Calculated properties

1. Li2MgSiTe4 (space group I-42m): r2SCAN+rVV10 net spin moment 0.0 μB per atom
2. HoTe2 (space group Pnnm): r2SCAN E_form -1.3 eV/atom
3. BiO(HCO3) (space group P2_1/c): r2SCAN+rVV10 volume per atom 11 Å³ per atom
4. IrPd3Sb4 (space group P-3m1), (10-10) face, slab: large: RPBE H adsorption energy (RPBE) -0.20 eV, S adsorption energy (RPBE) -0.20 eV, RPBE adsorption energy difference E_ads(H) − E_ads(S) -0.01 eV
5. Na2Te2O7 (space group Imma): r2SCAN bulk modulus 112 GPa
6. HfNi14Si (space group P4/mmm): r2SCAN D_calc 9.66 g cm⁻³, decomposition energy (negative if stable) 81 meV per atom, atomisation energy per atom 4.91 eV/atom, Fermi-level density of states 1.21 per eV per atom
7. Ni9Au2O13 (space group P2/m): r2SCAN E_form -0.9 eV/atom
8. Ca4Ta2O9 (space group P-3c1): r2SCAN E_form -3.3 eV/atom
9. Li4Mg24Zn8Hf3O40 (space group P1): r2SCAN decomposition energy (negative if stable) 94 meV per atom
10. MnGaO3 (space group C2/m), (100) face, slab: large: the study of adsorption in HSE06 (starting from r2SCAN's structures) E_ads of OH (HSE06) 1.64 eV
11. Cs2Mg25Te26 (space group P-4m2): r2SCAN+rVV10 rigidity modulus 13 GPa, Young's modulus E 35 GPa
12. BaY2Hf4Te12 (space group C2/m): r2SCAN rigidity modulus 15 GPa, Young's modulus E 35 GPa